{"compound": "CaMgTe2", "space_group": "I-42d", "system": "(101) surface", "method": "r²SCAN+rVV10", "remark": "perhaps lowered by a distortion", "surface energy [J m-2]": 0.50}